First-principles data

Calculations on a free-standing (101) film of 12 cation layers cut from polar orthorhombic (Pca21) ZrO2 (polar axis c, bare, faces named by its polarization as cut) with r2SCAN+rVV10 (remark: this method missed its lab check; the film left that phase as it relaxed, and what it became depends on the search) yield a Δd_7,8/d$_{bulk}$ (cation layers counted from the positive-polarization face) of -13.6 %, a Δd_8,9/d$_{bulk}$ (cation layers counted from the positive-polarization face) of 14.1 %, a Δd_9,10/d$_{bulk}$ (cation layers counted from the positive-polarization face) of -16.5 %, a Δd_10,11/d$_{bulk}$ (cation layers counted from the positive-polarization face) of 20.5 % and a Δd_11,12/d$_{bulk}$ (cation layers counted from the positive-polarization face) of -27.1 %.